First-principles data

one Si atom on free-standing monolayer h-BN with a four-atom hole (one B and its three neighbours) was studied in r2SCAN+rVV10 (remark: bonds of the sheet break open; only between two bound sites, not for getting free; leaving the opening costs more), where its ΔZPE of the barrier for passing through the sheet, from the landing site equals -0.01 eV.